Relaxed structures from a DFT study of Hf on Al's site next to interstitial H in LaAlO3 (R-3c)

They can include metastable forms, forms that only their symmetry keeps from distorting, and reference structures, such as a clean host or a free molecule. Many lattices were held, and may come from another functional. Learned potentials proposed many of the starting structures, and made any amorphous part.

A supercell with the defect (15 Al, 1 H, 1 Hf, 16 La and 48 O atoms), relaxed in r2SCAN:
81
Lattice="0 -6.1994 8.7408 -5.3688 3.0997 8.7408 -5.3688 -3.0997 -8.7408" pbc="T T T"
La -5.338 -3.01 -5.441
Al -2.697 -1.549 -4.353
O -6.803 -2.512 -3.291
O -4.113 -2.284 -3.338
O -5.229 -4.732 -3.123
Al -5.37 -3.1 -2.17
O -5.5 -1.491 -1.178
La -5.358 -6.2 -1.08
O -3.942 -3.695 -1.053
La -2.674 -1.565 -1.125
La -8.059 -1.539 -1.1
O -6.644 -3.931 -1.019
Al -8.065 -4.637 0.017
O -1.423 -0.758 0.871
O -6.888 -0.685 0.983
O -6.8 -5.55 1.084
O -4.124 -5.365 1.057
La -5.429 -3.169 1.115
O -2.479 -3.201 1.099
O -9.526 -0.927 1.124
O -4.28 -0.931 1.107
O -5.323 -7.789 1.187
O -7.987 -3.143 1.167
Al -5.393 -6.186 2.22
Al -8.069 -1.543 2.19
Hf -2.758 -1.505 2.304
O -2.451 0.412 2.957
O -4 -2.874 3.181
O -8.122 0.067 3.213
O -3.937 -6.851 3.279
La -2.65 -4.754 3.287
O -5.609 -4.652 3.25
La -8.059 -4.64 3.296
O -6.604 -2.151 3.257
La -5.489 0.091 3.294
O -9.275 -2.368 3.392
O -1.179 -2.109 3.41
O -6.566 -6.908 3.471
H -3.694 -0.953 3.849
Al -8.027 -7.7 4.36
Al -5.391 -3.152 4.367
Al -10.713 -3.1 4.408
O -4.105 0.825 5.334
O -6.838 -3.793 5.411
O -1.441 -3.834 5.399
O -2.601 -6.265 5.541
La -5.384 -6.194 5.48
O -9.497 -4.062 5.472
O -4.152 -4.063 5.516
La -8.052 -1.561 5.471
O -5.248 -1.63 5.506
O -6.8 0.624 5.46
O -7.981 -6.259 5.59
La -2.666 -1.588 5.61
Al -5.346 -0.013 6.518
Al -2.688 -4.673 6.554
Al -8.063 -4.645 6.568
O -5.405 1.601 7.524
O -1.226 -5.258 7.618
O -6.616 -5.236 7.643
La -5.386 -3.093 7.634
O -2.787 -3.064 7.599
O -8.183 -3.041 7.581
O -3.936 -0.626 7.643
O -6.603 -0.858 7.669
O -9.293 -5.458 7.764
O -3.913 -5.515 7.753
Al -5.415 -6.188 8.732
Al -8.048 -1.561 8.735
La -8.071 -4.649 9.828
La -2.686 -4.567 9.754
O -6.8 -2.512 9.81
O -4.122 -2.263 9.75
La -5.349 -0.004 9.806
O -5.293 -4.689 9.913
Al -5.363 -3.079 10.918
O -5.483 -1.452 11.911
O -3.951 -3.653 12.044
O -6.625 -3.892 12.111
La -5.352 -3.108 14.214
Al -5.365 -3.095 17.468

A supercell with the defect (15 Al, 1 H, 1 Hf, 16 La and 48 O atoms), relaxed in HSE06:
81
Lattice="0 -6.1994 8.7408 -5.3688 3.0997 8.7408 -5.3688 -3.0997 -8.7408" pbc="T T T"
La -5.343 -2.998 -5.439
Al -2.698 -1.549 -4.354
O -4.13 -2.275 -3.352
O -6.821 -2.541 -3.291
O -5.212 -4.745 -3.104
Al -5.371 -3.101 -2.167
O -5.521 -1.481 -1.193
La -5.353 -6.197 -1.078
La -2.67 -1.564 -1.131
La -8.058 -1.535 -1.1
O -6.628 -3.944 -1.006
O -3.925 -3.665 -1.049
Al -8.064 -4.638 0.018
O -1.447 -0.75 0.851
O -4.14 -5.357 1.045
O -6.908 -0.675 0.968
O -6.815 -5.577 1.081
La -5.432 -3.177 1.126
O -2.453 -3.212 1.119
O -9.545 -0.957 1.124
O -4.296 -0.964 1.112
O -5.308 -7.8 1.202
O -7.971 -3.155 1.185
Al -5.395 -6.186 2.222
Al -8.071 -1.541 2.191
Hf -2.757 -1.506 2.304
O -2.461 0.421 2.937
O -5.636 -4.638 3.23
O -3.983 -2.887 3.187
O -8.136 0.082 3.195
O -3.922 -6.825 3.28
La -2.639 -4.758 3.282
La -8.063 -4.634 3.299
O -6.587 -2.119 3.259
La -5.494 0.095 3.292
O -9.256 -2.374 3.41
O -1.168 -2.074 3.412
O -6.544 -6.919 3.49
H -3.692 -0.955 3.846
Al -8.027 -7.703 4.355
Al -5.386 -3.152 4.365
Al -10.715 -3.096 4.406
O -4.127 0.837 5.315
O -6.855 -3.783 5.397
O -1.459 -3.824 5.381
La -5.386 -6.196 5.486
O -9.514 -4.089 5.47
O -4.169 -4.095 5.516
La -8.055 -1.565 5.472
O -5.225 -1.644 5.524
O -6.817 0.591 5.456
O -7.966 -6.27 5.605
O -2.581 -6.278 5.555
La -2.663 -1.59 5.616
Al -5.344 -0.013 6.514
Al -2.688 -4.674 6.55
Al -8.063 -4.645 6.567
O -5.422 1.611 7.506
O -6.599 -5.209 7.644
O -1.208 -5.228 7.616
La -5.386 -3.09 7.63
O -2.808 -3.059 7.587
O -8.201 -3.03 7.566
O -3.915 -0.595 7.641
O -6.583 -0.867 7.682
O -9.277 -5.466 7.78
O -3.895 -5.532 7.764
Al -5.414 -6.192 8.734
Al -8.046 -1.559 8.737
La -2.687 -4.568 9.74
O -4.14 -2.257 9.731
La -8.074 -4.652 9.826
O -6.816 -2.545 9.808
La -5.347 -0.009 9.8
O -5.275 -4.702 9.93
Al -5.36 -3.08 10.915
O -5.497 -1.435 11.89
O -3.935 -3.621 12.044
O -6.608 -3.894 12.126
La -5.35 -3.112 14.213
Al -5.369 -3.097 17.468

A supercell with the defect (15 Al, 1 H, 1 Hf, 16 La and 48 O atoms), relaxed in PBEsol:
81
Lattice="0 -6.1994 8.7408 -5.3688 3.0997 8.7408 -5.3688 -3.0997 -8.7408" pbc="T T T"
La -5.344 -2.997 -5.44
Al -2.698 -1.549 -4.355
O -4.136 -2.274 -3.355
O -6.828 -2.554 -3.294
O -5.203 -4.75 -3.097
Al -5.372 -3.101 -2.167
O -5.531 -1.477 -1.199
La -5.354 -6.197 -1.077
La -2.669 -1.563 -1.13
La -8.058 -1.537 -1.099
O -6.623 -3.947 -1.004
O -3.922 -3.654 -1.044
Al -8.063 -4.638 0.018
O -1.456 -0.747 0.844
O -4.142 -5.354 1.042
O -6.916 -0.668 0.962
O -6.815 -5.582 1.081
La -5.43 -3.176 1.126
O -2.444 -3.215 1.125
O -9.554 -0.964 1.129
O -4.305 -0.975 1.112
O -5.306 -7.803 1.203
O -7.965 -3.155 1.188
Al -5.393 -6.187 2.22
Al -8.07 -1.541 2.192
Hf -2.756 -1.506 2.302
O -2.465 0.426 2.93
O -5.64 -4.633 3.226
O -3.976 -2.89 3.191
O -8.14 0.083 3.191
O -3.921 -6.822 3.277
La -2.638 -4.758 3.282
La -8.063 -4.634 3.297
O -6.579 -2.109 3.257
La -5.492 0.098 3.288
O -9.247 -2.38 3.417
O -1.16 -2.061 3.414
O -6.538 -6.922 3.497
H -3.696 -0.949 3.854
Al -8.029 -7.704 4.359
Al -10.713 -3.098 4.407
Al -5.389 -3.149 4.367
O -4.132 0.835 5.309
O -6.862 -3.778 5.391
O -1.464 -3.822 5.375
La -5.384 -6.197 5.487
O -9.52 -4.103 5.47
O -4.176 -4.098 5.52
La -8.054 -1.563 5.472
O -5.218 -1.644 5.525
O -6.82 0.587 5.457
O -7.959 -6.277 5.612
O -2.579 -6.278 5.555
La -2.662 -1.596 5.613
Al -5.344 -0.014 6.513
Al -2.688 -4.675 6.55
Al -8.063 -4.646 6.567
O -5.424 1.613 7.504
O -6.593 -5.197 7.642
O -1.202 -5.223 7.612
La -5.384 -3.088 7.632
O -2.812 -3.06 7.587
O -8.21 -3.026 7.559
O -3.913 -0.591 7.643
O -6.581 -0.87 7.683
O -9.268 -5.47 7.786
O -3.889 -5.539 7.767
Al -5.416 -6.19 8.732
Al -8.047 -1.56 8.735
La -2.688 -4.569 9.738
O -4.142 -2.254 9.73
La -8.075 -4.652 9.827
O -6.818 -2.553 9.804
La -5.349 -0.01 9.8
O -5.267 -4.705 9.931
Al -5.36 -3.079 10.915
O -5.503 -1.431 11.884
O -3.934 -3.614 12.05
O -6.606 -3.894 12.128
La -5.353 -3.114 14.214
Al -5.367 -3.096 17.468

A supercell with the defect (15 Al, 1 H, 1 Hf, 16 La and 48 O atoms), relaxed in RPBE:
81
Lattice="0 -6.1994 8.7408 -5.3688 3.0997 8.7408 -5.3688 -3.0997 -8.7408" pbc="T T T"
La -5.338 -3.002 -5.441
Al -2.696 -1.55 -4.354
O -4.129 -2.278 -3.35
O -6.822 -2.549 -3.297
O -5.207 -4.747 -3.103
Al -5.373 -3.101 -2.17
O -5.525 -1.479 -1.198
La -5.356 -6.197 -1.078
La -2.672 -1.564 -1.127
La -8.06 -1.54 -1.099
O -6.628 -3.941 -1.007
O -3.929 -3.661 -1.043
Al -8.064 -4.638 0.016
O -1.45 -0.747 0.848
O -4.136 -5.358 1.045
O -6.911 -0.672 0.964
O -6.811 -5.574 1.082
La -5.431 -3.175 1.12
O -2.451 -3.216 1.122
O -9.55 -0.955 1.132
O -4.303 -0.972 1.105
O -5.312 -7.8 1.199
O -7.972 -3.151 1.181
Al -5.393 -6.187 2.219
Al -8.067 -1.542 2.192
Hf -2.759 -1.505 2.306
O -2.475 0.427 2.937
O -5.631 -4.638 3.231
O -3.978 -2.887 3.203
O -8.135 0.078 3.198
O -3.924 -6.83 3.277
La -2.64 -4.759 3.283
La -8.064 -4.636 3.296
O -6.579 -2.117 3.253
La -5.483 0.095 3.29
O -9.25 -2.379 3.413
O -1.156 -2.069 3.411
O -6.545 -6.92 3.49
H -3.699 -0.948 3.857
Al -8.029 -7.702 4.362
Al -10.711 -3.1 4.408
Al -5.391 -3.149 4.369
O -4.123 0.831 5.317
O -6.86 -3.78 5.393
O -1.462 -3.824 5.375
La -5.383 -6.197 5.485
O -9.518 -4.098 5.471
O -4.175 -4.09 5.524
La -8.052 -1.559 5.471
O -5.229 -1.639 5.519
O -6.814 0.598 5.458
O -7.962 -6.274 5.61
O -2.586 -6.275 5.552
La -2.667 -1.594 5.606
Al -5.345 -0.013 6.515
Al -2.689 -4.674 6.551
Al -8.063 -4.645 6.568
O -5.417 1.61 7.511
O -6.595 -5.201 7.643
O -1.204 -5.23 7.609
La -5.384 -3.087 7.633
O -2.803 -3.061 7.589
O -8.205 -3.029 7.562
O -3.92 -0.602 7.642
O -6.589 -0.865 7.68
O -9.272 -5.468 7.783
O -3.893 -5.535 7.765
Al -5.417 -6.189 8.73
Al -8.047 -1.562 8.734
La -2.687 -4.567 9.74
O -4.137 -2.257 9.735
La -8.074 -4.652 9.828
O -6.812 -2.548 9.802
La -5.349 -0.007 9.803
O -5.268 -4.704 9.93
Al -5.36 -3.08 10.916
O -5.499 -1.434 11.888
O -6.61 -3.893 12.123
O -3.939 -3.62 12.052
La -5.355 -3.114 14.214
Al -5.366 -3.095 17.467
